| Crystal | System | Method | Mean anion shift relative to the cation sublattice [Å] | Path-averaged effective charge of an anion [e] |
|---|---|---|---|---|
| Pca2₁ HfO2 with 6.25% Sc on cation sites, compensated by vacancies on 1.56% of O sites | ε = 0% (biaxial), (111) film, Hf30Sc2O63 SQS supercell, uniform P reversal, oxygen moving across the cation planes via a Pbcm structure | r2SCAN+rVV10 | 0.700 | -2.03 |
| polar orthorhombic (Pca21) Hf0.5Zr0.5O2 with Sc on 3.12% of the cation sites and P on 3.12% of the cation sites | stress-free, one quasi-random Hf15Zr15ScPO64 cell, uniform polarization reversal with the polar and spacer layers swapping roles | r2SCAN+rVV10 | 0.513 | -1.95 |